Simulation summary

Task: estimate the r²SCAN result for BaSnO2 (barium tin oxide) in P4mm (-1.5% biaxial strain in the (001) plane).
Answer: energy relative to the unstrained cell 1.935 meV/atom and mean in-plane stress, positive in tension -1.119 GPa

Q: What does LDA give for InGaSb2 (indium gallium antimonide) in P3m1 (-3% biaxial strain in the (0001) plane, other dimensions held)?
A: The energy relative to the unstrained cell is 22.28 meV/atom and the mean in-plane stress, positive in tension is -4.163 GPa.